SrGa2S4 (Cccm), at 300 K by r2SCAN -> κL along a in a single 100 nm grain 4.6 W m⁻¹ K⁻¹, grain-interior phonon thermal conductivity parallel to b at 100 nm grain size 1.7 W m⁻¹ K⁻¹, single-grain lattice thermal conductivity κl (c axis, 100 nm grain) 1.6 W m⁻¹ K⁻¹
CsGdMnSe₃ (cesium gadolinium manganese selenide) (Cmcm), 600 K by r²SCAN+rVV10 -> κL along a in a single 100 nm grain 0.97 W m⁻¹ K⁻¹, grain-interior phonon thermal conductivity parallel to b at 100 nm grain size 0.28 W m⁻¹ K⁻¹, single-grain lattice thermal conductivity κl (c axis, 100 nm grain) 0.64 W m⁻¹ K⁻¹
Ba2IrO5 (Pnma), at 600 K by r2SCAN -> κL along a in a single 100 nm grain 0.76 W m⁻¹ K⁻¹, grain-interior phonon thermal conductivity parallel to b at 100 nm grain size 1.3 W m⁻¹ K⁻¹, single-grain lattice thermal conductivity κl (c axis, 100 nm grain) 0.68 W m⁻¹ K⁻¹
CrHfTaO₆ (chromium hafnium tantalum oxide) (P4₂nm), 600 K by r²SCAN+U -> κL along a in a single 100 nm grain 3.9 W m⁻¹ K⁻¹, grain-interior phonon thermal conductivity parallel to b at 100 nm grain size 3.9 W m⁻¹ K⁻¹, single-grain lattice thermal conductivity κl (c axis, 100 nm grain) 3.7 W m⁻¹ K⁻¹